{"formula": "Al₃La₂Pd₄Zn", "sg": "#21", "case": "point defect Tl_Al (4-fold site), 1/9 substitution", "xc": "mBEEF", "remark": "doubtful: it includes the strain energy of another functional's geometry", "substitutional energy [eV]": 0.81}
{"formula": "Sc4Ru2PdGa", "sg": "R-3m", "case": "(11-20) surface, 4.5 Å film", "xc": "WC", "electron work function [eV]": 2.87}
{"formula": "GeMg₂SiSr₂", "sg": "#99", "case": "point defect V_Si×, calculated in a cell of 24 atoms", "xc": "DFT-r2SCAN", "DOS within ~0.4 eV of E_F [states/eV per atom]": 0.322}
{"formula": "Ca₃GaIn(001) surface", "sg": "#63", "case": "5.3 Å thin film", "xc": "MACE-MPA-0 (machine-learned potential)", "E_surf [J m⁻²]": 0.52}
{"formula": "AgC₃Ti₄", "sg": "#194", "xc": "r²SCAN+SOC", "DOS within ~0.4 eV of E_F [states/eV per atom]": 0.431}
{"formula": "Hf3Zr3IrSb2", "sg": "P31m", "case": "Mn substituting for Zr, 1 in 9", "xc": "DFT-HSE06", "DOS within ~0.4 eV of E_F [states/eV per atom]": 0.507, "spin polarisation near the Fermi level [%]": 4.03, "total spin moment m_s of the cell [μ_B]": 4.102, "max. atomic spin moment m_s [μ_B]": 4.499}
{"formula": "MgLaAgIn", "sg": "F-43m", "case": "(110) surface, 5.1 Å film", "xc": "DFT-r2SCAN", "DOS within ~0.2 eV of E_F [states/eV per atom]": 0.995}
{"formula": "RuYZn₂", "sg": "#139", "case": "point defect V_Zn×, calculated in a cell of 32 atoms", "xc": "DFT-HSE06", "DOS within ~0.4 eV of E_F [states/eV per atom]": 0.297}